First-principles data

According to PBE0-D3(BJ)/SMD//B3LYP-D4, aqueous Si-Ge oxidation by CH3CO3H (SiGe cluster model: SiH(GeH3)(OH)-GeH3) (3 further explicit waters, etchant at 1 mol/L, multistep oxidation) (remark: this method missed its lab check; the change with temperature is unreliable; ωB97M-V's barriers for Ge and SiGe are far above those from measured etch rates) has a log10 of the Eyring rate per bond in s⁻¹ (80 °C, 1 mol/L of etchant) of 0.7. At the scalar-relativistic ωB97M-V level, a single gas-phase pair of neutral C and Cr atoms (lowest electronic state found, relative to the separate atoms) (remark: not checked against measurements) shows an interaction energy (1.4 Å apart) of -2.011 eV. According to scalar-relativistic LDA, a single gas-phase pair of neutral B and Ar atoms (lowest electronic state found, relative to the separate atoms) (remark: not checked against measurements) has an interaction energy (0.7 Å apart) of 112.2 eV, an interaction energy (0.8 Å apart) of 71.32 eV, an interaction energy (0.9 Å apart) of 44.35 eV, an interaction energy (1 Å apart) of 27.38 eV, an interaction energy (1.1 Å apart) of 16.97 eV and an interaction energy (1.2 Å apart) of 10.64 eV. According to r²SCAN, an O atom (bonded to 2 In and 2 Zn; 2.51 Å from the defect) at an O vacancy (charge +2; the missing O was bonded to 1 In and 3 Zn; nearest metals Zn at 2.0 Å, Zn at 2.0 Å, Zn at 2.3 Å, In at 2.4 Å and In at 3.3 Å) in amorphous In-Ga-Zn-O (In:Ga:Zn = 1:1:2) (remark: such values missed their lab check; a learned potential made the glass; includes a lasting rearrangement of the glass) has a quadrupole coupling C_Q of ¹⁷O of 1.99 MHz and a field-gradient asymmetry η of 0.71. At the r²SCAN level, Cl at the coincidence interface of Cu(111) with cubic (3C) SiC(111) terminated by Si (one solute atom per 0.72 nm², matched at 13:9 surface cells, rotated by 13.9°, SiC strained by -1.4% and -1.4%) (remark: this method missed its lab check; an idealized interface, with no sites tried inside the SiC; the conductor would break within itself first) shows a Rice-Wang change in the work of separation per solute atom (negative if embrittling) (solute on the Cu fracture surface) of -2.25 eV and a change in the work of separation per area (solute on the Cu fracture surface) of -0.50 J/m². According to scalar-relativistic r²SCAN, a single gas-phase pair of neutral K and Cu atoms (lowest electronic state found, relative to the separate atoms) (remark: not checked against measurements) has an interaction energy (1.8 Å apart) of 1.195 eV, an interaction energy (2 Å apart) of -0.236 eV and an interaction energy (2.2 Å apart) of -1.007 eV. At the LAK level, orthorhombic PdScZn [Cmcm] (r2SCAN structure, axes a < c < b) shows a ballistic conductance per area (across the (111) plane) of 0.627 ×10¹⁵ S/m². At the rev-vdW-DF2 level, surface-bound CH3C on the (110) facet of molybdenum (1.12 nm² cell) shows a work function (5.3 per nm²) of 4.02 eV, a mean Bader charge per adsorbate (5.3 per nm²) of -0.86 e, a work function (7.1 per nm²) of 4.06 eV, a mean Bader charge per adsorbate (7.1 per nm²) of -0.85 e, a work function (8.0 per nm²) of 3.96 eV and a mean Bader charge per adsorbate (8.0 per nm²) of -0.84 e. At the r²SCAN level, the H_i-Al_Ga complex in beta-gallia [C2/m] (charge +1, at a 6-fold site of Ga, Cs symmetry, local vibrational mode: the highest of 2, mainly a stretch of O-H) shows a share of the mode's kinetic energy (on the defect's H) of 0.94 and a share of the mode's kinetic energy (on an O 0.97 Å from the defect's H) of 0.06. According to HSE06 (partly with r²SCAN force constants) + T-matrix and Boltzmann transport, a Co_Al center in α-aluminium oxide [R-3c] (neutral, 1e20 defects/cm³, averaged over directions) (remark: the same calculation in r2SCAN missed its lab check) has a reduction of the lattice thermal conductivity at 300 K of 6.1 % and an added thermal resistivity at 300 K of 1.7 m K/kW. According to CCSD(T)//ωB97X-D3(BJ), dissociative electron capture by gaseous CFI3 to give CI3⁻ and atomic fluorine (remark: not checked against measurements) has a thermochemical threshold energy at 0 K of 1.69 eV. According to r²SCAN ΔSCF on r²SCAN+rVV10 geometries, a Co atom (bonded to 7 C, and to 2 Ir of the surface) of intact adsorbed CoCp(CO)2 on clean Ir(111) (coverage 0.98 per nm²) (remark: not checked against measurements; partly dissociated, with a bond stretched by over 18%; at best metastable, as a reacted form is lower; less sure for a transition metal in a compound) has a core-level Co 2p3/2 binding-energy shift (relative to Co bonded to 7 C in gaseous CoCp(CO)2, after adding the adsorbate-free surface's work function) of -2.06 eV, an initial-state part of the Co 2p3/2 shift (relative to Co bonded to 7 C in gaseous CoCp(CO)2, after adding the adsorbate-free surface's work function) of 1.18 eV and a final-state (screening) part of the Co 2p3/2 shift (relative to Co bonded to 7 C in gaseous CoCp(CO)2, after adding the adsorbate-free surface's work function) of -3.24 eV.